Simulation summary

formula & space group & case & method & result \\
\hline
In4Si & P-43m & - & DFT (r2SCAN) & calculated E_g 0.00 eV \\
CdPbAs8 & P-1 & - & r²SCAN+rVV10 & B_0 46 GPa \\
Ba4Bi2Te & I-42d & (213) facet & DFT (r2SCAN) & surface energy 0.50 J/m2 \\
Lu2SnO4 & P21/c & - & r²SCAN+rVV10 & mean atomic volume 14.1 Å³ per atom \\
TiIn2Ge & P63/mmc & - & DFT (r2SCAN) & ρ 6.77 g/cm³; decomposition energy (negative if stable) 291 meV/atom; E_coh 3.38 eV atom⁻¹; DOS at E_F 0.58 per eV per atom \\
V8WGe & P2/m & (001) facet & DFT (r2SCAN) & surface energy 2.54 J/m2 \\
VO2F & Cc & - & hybrid DFT (HSE06) & calculated E_g 2.86 eV \\
InMoO3 & R3c & - & r²SCAN+U & heat of formation -1.90 eV atom⁻¹ \\